## hexagonal lanthana, Y incorporated on the La sublattice, charge -1, spin 1/2, about Cs symmetry, nucleus: La with 7 O at 2.32 to 2.75 Å, 3.87 Å from the atom with the most spin
HSE results
remark: the defect's images may have set the spin's place
spin density integrated over the atom's Voronoi cell: 0.006 electrons
d-orbital spin population in the atom's PAW sphere: 0.003 electrons
f-orbital spin population in the atom's PAW sphere: 0.002 electrons